First-principles data

the aqueous cleavage of the Si-Cl bond of SiH(SiH3)2-Cl (a cluster model of silicon after a halogen's etch) by water (helped by HF), 3 further explicit waters, etchant at 1 mol/L, associative path / ωB97M-V/SMD//B3LYP-D4 (remark: this method missed its lab check) / ΔG(separated reactants → reactant complex) at 25 °C 30.8 kJ mol⁻¹ / relative Gibbs energy of the intermediate adduct (25 °C, separated reactants taken as zero) 29.7 kJ mol⁻¹ / Gibbs free energy of TS2 (Si–Cl bond cleavage with 3 H transfers) relative to the separated reactants at 25 °C 33.2 kJ mol⁻¹ / relative Gibbs energy of the post-reaction complex (25 °C, separated reactants as zero) 21.3 kJ mol⁻¹